Calculated properties

At the DFT-HSE06 level, ordered PdCoSi0.75Ge0.25 (I4mm, tetragonal) (fixed Pd4Pt4Si3Ge cell) shows a magnetization M of 0.44 Bohr magnetons per atom.
At the HSEsol level, the Fe-Ni compound FeNi5 (P4/mmm, tetragonal) ((001) in-plane biaxial strain of +1%) shows a magnetization M of 1.12 Bohr magnetons per atom.
At the DFT-HSE06 level, MoCo3Pt2Ni2 (P-4m2) (at 4 GPa) shows a magnetization M of 0.81 Bohr magnetons per atom.
At the optPBE-vdW level, Hf6MnAsP (P-6) (spins alternating (10-11) planes) (remark: doubtful) shows a magnetization M of 0.00 Bohr magnetons per atom.
At the DFT-PBEsol level, Cu2CrSiSe4 (Pmn21) (+3.6% biaxial strain in the (100) plane) shows a magnetization M of 0.50 Bohr magnetons per atom.
According to DFT-PBEsol, the tantalum manganese selenide Ta2MnSe4 (C2/m, monoclinic) (moments aligned ↑↑↓) has a magnetization M of 0.22 Bohr magnetons per atom.
According to TASK, the manganese titanium chloride MnTiCl6 (R-3, rhombohedral) has a magnetization M of 0.62 Bohr magnetons per atom.
At the DFT-r2SCAN level, Ga2CrTeO8 (Cmmm) (-2.4% biaxial strain in the (001) plane) shows a magnetization M of 0.17 Bohr magnetons per atom.
According to DFT-r2SCAN, the manganese chromium tin sulfide Mn2CrSnS6 (R3, rhombohedral) has a magnetization M of 1.20 Bohr magnetons per atom.
At the r2SCAN+SOC level, infinite-layer nickelate GdNiO2 (P = 8 GPa) shows a magnetization M of 1.98 Bohr magnetons per atom.
According to DFT-PBEsol, the U-Fe-Ga compound UFeGa5 (P4/mmm, tetragonal) (+3% [110] uniaxial strain, lateral dimensions fixed) (remark: doubtful) has a magnetization M of 0.17 Bohr magnetons per atom.
At the DFT-PBEsol level, the lithium yttrium ruthenium oxide LiY2RuO6 (C2/m, monoclinic) (P = 20 GPa) shows a magnetization M of 0.30 Bohr magnetons per atom.
According to EV93, K2NiF4-type Rb2NiF4 (moments aligned ↑↑↓) has a magnetization M of 0.10 Bohr magnetons per atom.
At the r2SCAN+rVV10 level, the molybdenum platinum sulfide MoPt2S6 (C2/m, monoclinic) shows a magnetization M of 0.22 Bohr magnetons per atom.
At the DFT-PBEsol level, Cr3Rh13 (Amm2) (at 8 GPa) (remark: doubtful) shows a magnetization M of 0.05 Bohr magnetons per atom.
According to DFT-PBEsol, SrB2MnO6 (R-3, rhombohedral) (moments aligned ↑↑↓) has a magnetization M of 0.10 Bohr magnetons per atom.